DFT results

In experiments on MnO2 (phase not stated), the Curie-Weiss temperature is -480 K. When manganese dioxide (I4/m, no. 87) (transition: Néel) is calculated with r2SCAN fit to orders, the Curie-Weiss temperature by the fit to orders is -162 K, the magnon bandwidth by the fit to orders is 34 meV and the magnon speed by the fit to orders is 6.3 km/s.